First-principles data

Calculations on the 193Ir Mössbauer spectrum of rhombohedral K₂Sm₂IrO₇ [R3̄c] with r2SCAN yield a quadrupole splitting (Ir) of 1.15 mm/s, a field gradient Vzz (Ir) of 7.46 ×10²¹ V/m² and a field gradient's asymmetry (Ir) of 0.03.
With r2SCAN, we obtain for the 197Au Mössbauer spectrum of Ba3AuIn3Ge2 [P-62m] a quadrupole splitting (Au) of -0.54 mm/s, a field gradient Vzz (Au) of -5.09 ×10²¹ V/m² and a field gradient's asymmetry (Au) of 0.00.
Calculations on the 197Au Mössbauer spectrum of monoclinic Fr₂Au₂P₂Se₆ [C2/m] with r2SCAN+rVV10 yield a quadrupole splitting (Au) of -5.22 mm/s, a field gradient Vzz (Au) of -49.1 ×10²¹ V/m² and a field gradient's asymmetry (Au) of 0.11.
Calculations on the 193Ir Mössbauer spectrum of monoclinic Cs₃K₂IrO₆ [C2/m] with r2SCAN yield a quadrupole splitting (Ir) of -1.72 mm/s, a field gradient Vzz (Ir) of -10.8 ×10²¹ V/m² and a field gradient's asymmetry (Ir) of 0.46.
With r2SCAN+rVV10, we obtain for the 197Au Mössbauer spectrum of tetragonal Rb₂Au₂TiS₄ [P4₂/mcm] a quadrupole splitting (Au) of -1.18 mm/s, a field gradient Vzz (Au) of -11.0 ×10²¹ V/m² and a field gradient's asymmetry (Au) of 0.25.
With r2SCAN, we obtain for the 197Au Mössbauer spectrum of Pd9Pt2Au [P4/mmm] a quadrupole splitting (Au) of 0.21 mm/s, a field gradient Vzz (Au) of 2.02 ×10²¹ V/m² and a field gradient's asymmetry (Au) of 0.00.
With r2SCAN+rVV10, we obtain for the 193Ir Mössbauer spectrum of tetragonal BaIrGa [P4/nmm] a quadrupole splitting (Ir) of 4.11 mm/s, a field gradient Vzz (Ir) of 26.6 ×10²¹ V/m² and a field gradient's asymmetry (Ir) of 0.00.
With r2SCAN+rVV10, we obtain for the 197Au Mössbauer spectrum of rhombohedral K₂AuInI₆ [R3] a quadrupole splitting (Au) of 4.54 mm/s, a field gradient Vzz (Au) of 42.8 ×10²¹ V/m² and a field gradient's asymmetry (Au) of 0.00.
Calculations on the 193Ir Mössbauer spectrum of IrPd3Ga4 [R3] with r2SCAN yield a quadrupole splitting (Ir) of 0.23 mm/s, a field gradient Vzz (Ir) of 1.48 ×10²¹ V/m² and a field gradient's asymmetry (Ir) of 0.00.
Calculations on the 193Ir Mössbauer spectrum of orthorhombic Ca₃Ir₂Cu₂Si₄ [Immm] with r2SCAN yield a quadrupole splitting (Ir) of 2.28 mm/s, a field gradient Vzz (Ir) of 14.8 ×10²¹ V/m² and a field gradient's asymmetry (Ir) of 0.02.
With r2SCAN, we obtain for the 197Au Mössbauer spectrum of hexagonal Zr₆MnAu₂ [P6̄2m] a quadrupole splitting (Au) of 3.25 mm/s, a field gradient Vzz (Au) of 30.7 ×10²¹ V/m² and a field gradient's asymmetry (Au) of 0.00.
Calculations on the 193Ir Mössbauer spectrum of hexagonal Sc₆IrAs₂ [P6̄2m] with r2SCAN yield a quadrupole splitting (Ir) of 3.23 mm/s, a field gradient Vzz (Ir) of 20.9 ×10²¹ V/m² and a field gradient's asymmetry (Ir) of 0.00.
Calculations on the 197Au Mössbauer spectrum of cubic SrCaAu₆ [Pm3̄] with r2SCAN yield a quadrupole splitting (Au) of -2.73 mm/s, a field gradient Vzz (Au) of -25.7 ×10²¹ V/m² and a field gradient's asymmetry (Au) of 0.06.
Calculations on the 197Au Mössbauer spectrum of hexagonal Zr₃Pt₂AuZn₃ [P6̄2m] with r2SCAN yield a quadrupole splitting (Au) of 2.14 mm/s, a field gradient Vzz (Au) of 20.2 ×10²¹ V/m² and a field gradient's asymmetry (Au) of 0.00.
Calculations on the 197Au Mössbauer spectrum of monoclinic PtAu₂Sn₈ [C2/m] with r2SCAN yield a quadrupole splitting (Au) of 1.39 mm/s, a field gradient Vzz (Au) of 12.7 ×10²¹ V/m² and a field gradient's asymmetry (Au) of 0.45.
With r2SCAN, we obtain for the 193Ir Mössbauer spectrum of tetragonal LaV₂Ir₂ [I4/mmm] a quadrupole splitting (Ir) of -3.50 mm/s, a field gradient Vzz (Ir) of -22.7 ×10²¹ V/m² and a field gradient's asymmetry (Ir) of 0.00.